| formula | space group | system | theory | displacement of Ge from the lattice site [Å] |
|---|---|---|---|---|
| zinc-blende InAs | F-43m | Ge atom occupying an As lattice site, defect charge of -1 | DFT-r2SCAN | 0.00 |